Computed values

## hexagonal FeGa2Al6 in P-62m
AM05 results
net spin moment: 0.04 μB/atom

## triclinic nickel trialuminide in P-1
PBEsol results
lattice constant a: 2.767 Å
b: 4.609 Å
unit-cell parameter c: 4.681 Å
mass density: 4.168 g/cc
⟨dNN⟩: 2.557 Å
average distance between Ni and its 12 nearest neighbours: 2.675 Å
observed: NiAl3 (ε, Pnma): density 3.95 g/cm³

## cubic niobium(II) sulfide in Pm-3m
HSE06 results
remark: without LO-TO splitting
maximum zone-center phonon frequency (no LO-TO splitting): 394 1/cm

## rhombohedral V2CAl in R-3m, on the lattice of V2CSn
r2SCAN results
electrical resistivity at 300 K: 63.1 micro-ohm cm
observed: unstrained V2CAl (MAX phase): resistivity 25 μΩ cm (300 K, residual resistivity ratio 7.1)

## tetragonal dihafnium silicide in I4/mcm, +2% uniaxial strain along [110], other dimensions held
PET-MAD-S 1.6 (machine-learned potential) results
lowest optical phonon frequency at Γ (imaginary shown as negative): 103.2 1/cm

## triclinic CuC2N2Se2 in P-1
HSE06+D3(BJ) results
formation energy: 0.41 eV per atom

## tetragonal Ag2CoBr4 in I-42m
PBEsol+U results
reciprocal of the direction-averaged inverse hole effective mass: 0.880 m_e
largest local spin magnetic moment μ_spin: 2.590 μB

## tetragonal SrCu2GeSi in I4mm
r2SCAN results
ρ0 × λ (∥ c): 10.32 10⁻¹⁶ Ω m²

## orthorhombic Sc2HfZrTi4Sb4 in Amm2
PET-OMat-S (machine-learned potential) results
vt (polycrystal): 2.659 km s⁻¹
Debye temperature from elastic constants: 321.6 K

## cubic Lu4Pd3PtBi4 in P-43m
PBEsol results
remark: without LO-TO splitting
maximum zone-center phonon frequency (no LO-TO splitting): 152 1/cm

## Cd5SSe3Te in R3m, +2.4% uniaxial strain along [11-20], other dimensions held
AM05 results
theoretical electronic band gap: 0.00 eV

## cubic hafnium(IV) silicate in F-43m
RPA@r2SCAN results
formation energy: -3.19 eV per atom
observed: HfSiO4 (hafnon (zircon structure), I41/amd): formation enthalpy -2050.6 kJ/mol (298 K, drop solution calorimetry)